Simulation summary

The reaction [C4H12NSi]* + Ru(tmm)(CO)3 → [C4H12NSi]Ru(tmm)(CO)2* + CO (Ru(tmm)(CO)3 = tricarbonyl(trimethylenemethane)ruthenium) at a full inhibitor layer of bis(dimethylamino)dimethylsilane (bound by SiMe2(NMe2)2 + H* → SiC4H12N* + C2H7N; 0.7 per nm²) on methylated amorphous SiO2 (a model of SiOCH), with 2.8 Si-CH3 and 1.4 OH per nm² (1.45 nm² cell, gas at 10 Pa) was studied in transition-state theory on optB88-vdW//r²SCAN+rVV10 (remark: not checked against measurements; an unconfirmed saddle; one patch of a glass that a learned potential made; the slab may have a lower form; with estimated vibrations), where its Arrhenius activation energy of the reaction from the adsorbed state at 250 °C equals 1.95 eV, its base-10 logarithm of the unimolecular rate constant from the adsorbed state in s⁻¹ at 250 °C equals -5.7, its log10(k_rev/s⁻¹) at 250 °C equals 5.3 and its lg of the reactive collision probability at the surface at 250 °C equals -16.7.
The reaction [C6H5N]H* + Hf(NMe2)4 → [C6H5N]Hf(NMe2)3* + HNMe2 (Hf(NMe2)4 = tetrakis(dimethylamido)hafnium) at a full inhibitor layer of aniline (bound by aniline + OH* → C6H6N* + H2O; 4.2 per nm²) on amorphous HfO2 with 6.7 OH per nm² (1.19 nm² cell, gas at 10 Pa) was studied in transition-state theory on r²SCAN+rVV10 (remark: not checked against measurements; a higher saddle may lie on the way; an unconfirmed saddle; one patch of a glass that a learned potential made; with estimated vibrations), where its Arrhenius activation energy of the reaction from the adsorbed state at 250 °C equals 1.67 eV, its base-10 logarithm of the Arrhenius A factor for reaction from the adsorbed precursor state in s⁻¹ at 250 °C equals 9.0, its base-10 logarithm of the unimolecular rate constant from the adsorbed state in s⁻¹ at 250 °C equals -7.1 and its lg of the reactive collision probability at the surface at 250 °C equals -20.4.
Within transition-state theory on rev-vdW-DF2//r²SCAN+rVV10, the reaction [C4H9O3P]H* + Ru(EtCp)2 → [C4H9O3P]Ru(EtCp)* + EtCpH (Ru(EtCp)2 = bis(ethylcyclopentadienyl)ruthenium) at a full inhibitor layer of butylphosphonic acid (bound by BuPO3H2 + OH* → PC4H10O3* + H2O; 4.7 per nm²), less one molecule per cell, on a-Ta2O5 slab with 4.7 surface OH per nm² (1.27 nm² cell, gas at 10 Pa) (remark: not checked against measurements; from a constrained structure, not a true saddle; one patch of a glass that a learned potential made; the reference layer relaxed to a lower form; the slab has a lower form; with estimated vibrations) is found to have an Arrhenius activation energy of the reaction from the adsorbed state at 250 °C of 0.99 eV, a base-10 logarithm of the unimolecular rate constant from the adsorbed state in s⁻¹ at 250 °C of 2.5 and a lg of the reactive collision probability at the surface at 250 °C of -17.6.
Within transition-state theory on optB88-vdW//r²SCAN+rVV10, the reaction C6H13* + H2 → C6H14 + H* at a full inhibitor layer of hexanethiol (bound by HexSH → C6H13* + S* + ½ H2; 2.6 per nm²) on bare Mo(110) slab (1.54 nm² cell, gas at 10 Pa) (remark: r2SCAN+rVV10 missed its lab check on layers' densities and losses) is found to have an Arrhenius activation energy of the reaction from the adsorbed state at 250 °C of 0.27 eV, a base-10 logarithm of the unimolecular rate constant from the adsorbed state in s⁻¹ at 250 °C of 7.5, a log10(k_rev/s⁻¹) at 250 °C of 2.8, a kB T² d ln k_des/dT for the gaseous product at 250 °C of 0.75 eV, a decadic logarithm of the rate constant for release of the gaseous product from the surface in s⁻¹ at 250 °C of 9.0 and a lg of the reactive collision probability at the surface at 250 °C of -4.6.
Within transition-state theory on ωB97M-V//r²SCAN+rVV10, the reaction [C4H8O]H* + Hf(NMe2)4 → [C4H8O]Hf(NMe2)3* + HNMe2 (Hf(NMe2)4 = tetrakis(dimethylamido)hafnium) at a full inhibitor layer of butanal (bound by butanal + H* → C4H9O*; 3.0 per nm²) on hydroxylated m-ZrO2(-111) with 4.5 bridging OH/nm² (1.33 nm² cell, gas at 10 Pa) (remark: not checked against measurements; from a constrained structure, not a true saddle; the top may be a constrained point on the way into the layer; with estimated vibrations) is found to have an Arrhenius activation energy of the reaction from the adsorbed state at 250 °C of 0.66 eV, a base-10 logarithm of the unimolecular rate constant from the adsorbed state in s⁻¹ at 250 °C of 1.4, a log10(k_rev/s⁻¹) at 250 °C of 3.3 and a lg of the reactive collision probability at the surface at 250 °C of -9.9.
Within transition-state theory on r²SCAN+rVV10, the reaction [C5H7O2]* + Ru(C6H6)(chd) → [C5H7O2]Ru(C6H6)* + chd (Ru(C6H6)(chd) = (benzene)(1,3-cyclohexadiene)ruthenium) at a full inhibitor layer of acetylacetone (enol) (bound by Hacac → C5H7O2* + ½ H2; 3.4 per nm²) on clean TiN(100) (1.78 nm² cell, gas at 10 Pa) (remark: not checked against measurements; from a constrained structure, not a true saddle; its electronic state is in doubt; with estimated vibrations) is found to have an Arrhenius activation energy of the reaction from the adsorbed state at 250 °C of 5.34 eV, a base-10 logarithm of the Arrhenius A factor for reaction from the adsorbed precursor state in s⁻¹ at 250 °C of 13.0 and a base-10 logarithm of the unimolecular rate constant from the adsorbed state in s⁻¹ at 250 °C of -38.4.
The reaction [C5H7O2]* + HfCpCl3 → Cl* + [C5H7O2]Hf(C5H5)Cl2 (HfCpCl3 = trichloro(cyclopentadienyl)hafnium) at a full inhibitor layer of acetylacetone (enol) (bound by Hacac + NH2* → C5H7O2* + NH3; 3.4 per nm²) on amorphous Si3N4 with surface densities of 4.3 NH2 and 4.3 NH per nm² (1.16 nm² cell, gas at 10 Pa) was studied in transition-state theory on HSE06-D3(BJ)//r²SCAN+rVV10 (remark: not checked against measurements; from a constrained structure, not a true saddle; its edge-sharing tetrahedra may be unusually reactive; one patch of a glass that a learned potential made; the slab has a lower form; with estimated vibrations), where its Arrhenius activation energy of the reaction from the adsorbed state at 250 °C equals 4.58 eV, its base-10 logarithm of the unimolecular rate constant from the adsorbed state in s⁻¹ at 250 °C equals -31.0 and its lg of the reactive collision probability at the surface at 250 °C equals -40.7.
The reaction Mo(CO)6 → Mo(CO)5* + CO on a-InGaZnO4 slab with 6.9 surface OH per nm² (1.16 nm² cell, gas at 10 Pa) was studied in transition-state theory on ωB97M-V//r²SCAN+rVV10 (remark: r2SCAN+rVV10 missed its lab check on sticking probabilities; one patch of a glass that a learned potential made; the slab has a lower form), where its Arrhenius activation energy of the reaction from the adsorbed state at 250 °C equals 1.11 eV, its base-10 logarithm of the unimolecular rate constant from the adsorbed state in s⁻¹ at 250 °C equals 2.2, its log10(k_rev/s⁻¹) at 250 °C equals 5.9 and its lg of the reactive collision probability at the surface at 250 °C equals -8.4.
The reaction O-H* + SiMe(NMe2)3 → O-SiMe(NMe2)2* + HNMe2 (SiMe(NMe2)3 = tris(dimethylamino)(methyl)silane) on a-Al2O3 slab with 7.2 surface OH per nm² (1.11 nm² cell, gas at 10 Pa) was studied in transition-state theory on HSE06-D3(BJ)//r²SCAN+rVV10 (remark: r2SCAN+rVV10 missed its lab check on sticking probabilities; a higher saddle may lie on the way; one patch of a glass that a learned potential made; the slab has a lower form), where its Arrhenius activation energy of the reaction from the adsorbed state at 250 °C equals 0.71 eV, its base-10 logarithm of the unimolecular rate constant from the adsorbed state in s⁻¹ at 250 °C equals 4.9 and its lg of the reactive collision probability at the surface at 250 °C equals -7.8.
Within transition-state theory on r²SCAN+rVV10, the reaction Ru(EtCp)2 → C14H17Ru* + H* (by C-H scission; Ru(EtCp)2 = bis(ethylcyclopentadienyl)ruthenium) on bare WC(0001), ending in W (0.88 nm² cell, gas at 10 Pa) (remark: this method missed its lab check on sticking probabilities; crowded by its periodic images; the adsorbed molecule has a nearly broken bond) is found to have an Arrhenius activation energy of the reaction from the adsorbed state at 250 °C of 0.51 eV, a base-10 logarithm of the Arrhenius A factor for reaction from the adsorbed precursor state in s⁻¹ at 250 °C of 14.1 and a base-10 logarithm of the unimolecular rate constant from the adsorbed state in s⁻¹ at 250 °C of 9.1.
The reaction RuCp2 → C10H9Ru* + H* (by C-H scission; RuCp2 = bis(cyclopentadienyl)ruthenium) at a full inhibitor layer of butanethiol (bound by BuSH → C4H9S* + ½ H2; 5.7 per nm²), less one molecule per cell, on bare Ru(0001) slab (1.57 nm² cell, gas at 10 Pa) was studied in transition-state theory on rev-vdW-DF2//r²SCAN+rVV10 (remark: not checked against measurements; an unconfirmed saddle; with estimated vibrations), where its Arrhenius activation energy of the reaction from the adsorbed state at 250 °C equals 1.16 eV, its base-10 logarithm of the unimolecular rate constant from the adsorbed state in s⁻¹ at 250 °C equals 0.9, its log10(k_rev/s⁻¹) at 250 °C equals 9.1 and its lg of the reactive collision probability at the surface at 250 °C equals -12.3.
Within transition-state theory on r²SCAN+rVV10, the reaction [C2H2O2]H* + RuO4 → [C2H2O2]ORuO2(OH)* at a full inhibitor layer of acetic acid (bound by AcOH → C2H3O2* + ½ H2; 6.7 per nm²) on bare Cu(111) slab (1.48 nm² cell, gas at 10 Pa) (remark: not checked against measurements; from a constrained structure, not a true saddle; the adsorbed precursor is ionized, so this holds only at about one per cell; with estimated vibrations) is found to have an Arrhenius activation energy of the reaction from the adsorbed state at 250 °C of 0.13 eV, a base-10 logarithm of the Arrhenius A factor for reaction from the adsorbed precursor state in s⁻¹ at 250 °C of 11.6, a base-10 logarithm of the unimolecular rate constant from the adsorbed state in s⁻¹ at 250 °C of 10.3 and a log10(r_fwd / s⁻¹) per site at 250 °C, reverse reaction neglected of 4.3.